First-principles data

## (110)-oriented tetragonal BSi2P surface in I-42d, 12.3 Å film
DFT (PBEsol) results
surface energy: 1.9 J/m²